{"formula": "MgCN2 (magnesium cyanamide)", "sg": "No. 166", "xc": "derived from r2SCAN and from AFQMC on cohesion (with the RPA's size correction)", "cohesive energy per unit volume (AFQMC) [eV/Å³]": 0.498}
{"formula": "V6NiSb", "sg": "Pm-3", "xc": "r2SCAN", "B0 [GPa]": 188}